the gas-phase dissociative ionization e⁻ + SiH3(SMe) → SiH3 + SMe⁺ (rearranged) + 2 e⁻ by r2SCAN-D4//ωB97X-D3(BJ) (remark: not checked against measurements) -> thermochemical threshold energy at 0 K 11.37 eV
gas-phase dissociative electron attachment e⁻ + CoCp(CO)(thf) → CoCp(thf)⁻ (as loosely held pieces) + CO, thf: tetrahydrofuran by PBE0-D3(BJ)//ωB97X-D3(BJ) (remark: not checked against measurements; a ground state's spin is unsure) -> thermochemical threshold energy at 0 K 1.63 eV